First-principles data

At the r2SCAN level, Zn6TlNaRb2O8 (space group P2_1) shows a calculated density of 5.54 g/cm^3 and a formation energy with respect to competing phases of 39 meV per atom. According to r²SCAN+rVV10, Cd2HgSeS2 (space group Imm2) has a cell volume per atom of 26.3 Å3/atom. At the r2SCAN level, SnAs (space group C2/m) shows a magnetic moment of 0.00 Bohr magnetons per atom. According to HSE06, Ge5P6 (space group C2/m) has an E_f of 0.00 eV atom⁻¹. According to r²SCAN+U, with independent particles, PtFeO2 (space group R-3m) has an Im(ñ) of the film at 365 nm of 2.15 and a film refractive index at 365 nm of 2.16. According to r²SCAN+rVV10 with the gap of HSE06, with independent particles, Bi3Ni3Hf3Sb (space group R3c) has an Im(ñ) of the film at 248 nm of 2.99 and a film refractive index at 248 nm of 2.09. According to Boltzmann equation in r²SCAN, Sr4Ge3O10 (space group I4/mmm) (temperature: 300) has a κ_l,avg (300 K, phonon BTE, r2SCAN) of 7.16 W/(m K), a lowest directional κ_L at 300 K (r2SCAN) of 4.70 W/(m K), a highest-to-lowest directional ratio of lattice thermal conductivity κ_l at 300 K obtained by solving the BTE with r2SCAN force constants of 1.80, a r2SCAN BTE mode-averaged phonon linewidth normalized by frequency at 300 K of 2.63 % and a Wigner coherence term as a fraction of the total lattice thermal conductivity at 300 K (r2SCAN, Boltzmann transport) of 10.64 %. At the HSE06 level, ordered MgSe0.5S0.5 (space group Pna2_1) shows a lattice thermal conductivity along the a axis at 300 K from the Boltzmann transport equation with HSE06 of 10.51 W/(m K), a κ_lat along the b axis at 300 K from the phonon Boltzmann equation in HSE06 of 10.26 W/(m K), a κ_L along c at 300 K (HSE06, phonon BTE) of 11.46 W/(m K), a mean free path above which phonons carry half of the heat at 300 K (Boltzmann transport, HSE06) of 104.3 nm, an isotopically pure mean κ_L at 300 K (HSE06, BTE) of 11.26 W/(m K) and a 4-phonon scattering normalised by total scattering for heat-transporting modes at 300 K (phonon Boltzmann equation, HSE06 hybrid DFT) of 8.9 %. At the HSE06 level, NaCl-type AgI shows an E_f of -0.33 eV atom⁻¹. Experiment gives AgI (ZnS type) a formation enthalpy of -61.9 kJ/mol, or -0.321 eV/atom. According to r2SCAN, IrRh6RuV (space group Fmm2) has a K_0 of 289 GPa. At the r2SCAN level, Nb3ZrO6 (space group P6_322) (spin polarization neglected) shows a calculated density of 6.31 g/cm^3, a cohesive energy of 6.90 eV atom⁻¹ and a DOS(E_F) of 0.474 per eV per atom. At the Boltzmann equation in PET-MAD, on a structure that the potential relaxed and DFT didn't level, AgYTe2 (space group P3m1) (temperature: 300) shows an average κ_L at 300 K (MLIP, BTE) of 1.04 W/(m K), a MLIP-BTE lattice thermal conductivity κ_L in the best-conducting direction at 300 K of 1.23 W/(m K), a lattice thermal conductivity along the least conductive direction at 300 K (BTE, machine-learned potential) of 0.65 W/(m K), a max-to-min anisotropy ratio of the phonon thermal conductivity at 300 K from BTE calculations with a machine-learned force field of 1.90, an isotopically pure mean κ_L at 300 K (MLIP, BTE) of 1.04 W/(m K) and a mode-averaged relative phonon linewidth ⟨Γ/ω⟩ (MLFF + BTE, 300 K) of 5.01 %.